Calculated properties

Crystal & Space group & Functional & Result \\
\hline
ScTi₆Ge & P6̄m2 & DFT (r2SCAN) & volume per atom 17.3 A^3/atom \\
ScAuSi & P6̄m2 & DFT (r2SCAN) & heat of formation -0.81 eV/atom \\